DFT results

C$_6$At$_6$ (space group P2$_1$/c) by r2SCAN+D3(BJ) → average distance from the At site to its first coordination shell 2.247 Å